Computed values

Calculations on the (001) surface of rock-salt ScN (Fm-3m) (18.0 Å film) with LAK yield an ionization potential of 3.88 eV. With DFT-LDA, we obtain for the neutral O vacancy (VO) (site 8 of 10) in monoclinic Ta₃NbO₁₀ (Pm) (28-atom cell, μi = μi(pure element)) (remark: doubtful: it includes the strain energy of another functional's geometry) an E_f of 6.70 eV. Calculations on a two-dimensional (2D) nanosheet of monoclinic WMoVS₆ (Cm) (1L) with rev-vdW-DF2 yield an E_vac − EF of 5.97 eV. Calculations on tetragonal BaSrHfTiO₆ (I-4) with SCAN yield a theoretical energy band gap of 3.02 eV.